formula; system; functional; Bader charge of Sn (average) [e]; Bader charge of Hf (average) [e]; Bader charge of Zr (average) [e]; Bader charge of O (average) [e]
tin-doped Hf0.5Zr0.5O2 in the polar Pca2_1 phase, Sn on 6.25% of cation sites; (111) film at +2% biaxial strain, one quasi-random Hf15Zr15Sn2O64 cell; r²SCAN+rVV10; 2.58; 2.73; 2.69; -1.35